First-principles data

At the DFT-HSE06 level, bismuth replacing cobalt (Bi(Co)) in rubidium cobalt trichloride (RbCoCl₃) in P6₃/mmc, hexagonal (1 in 6) shows an electronic density of states near the Fermi level (within about 0.4 eV) of 0.089 states/eV per atom, an electron spin polarization in an energy window around E_F of -100 %, a net magnetic moment of the simulation cell (spin only) of 14 μ_B and a maximum local spin moment of 2.634 μ_B.
According to DFT (LDA), Y₂Mn₂Ga₂B in C2/m, monoclinic has a calculated bandgap of 0.0 eV.
At the PET-OMat-S (machine-learned potential) level, mercury replacing zinc (Hg(Zn)) in Ag₂ZnGeS₄ in Pmn2₁, orthorhombic (1 in 4) shows a substitution energy E_sub of 1.3 eV.
According to N12, cobalt replacing nickel (Co(Ni)) (site 2 of 3) in PdNi₆ in I4/mmm, tetragonal (1 in 30) (remark: doubtful: it includes the strain energy of another functional's geometry) has a substitution energy E_sub of -0.1 eV.